DFT results

Task: estimate the GGA-PBEsol result for the EuLiO₂ (100) surface (No. 62) (11.3 Å thick layer).
Answer: surface energy σ 1.18 J/m^2

Task: estimate the PET-OMAD-S (machine-learned potential) result for the Ru₂Si (100) surface (No. 12) (19.4 Å thick layer).
Answer: surface energy σ 2.78 J/m^2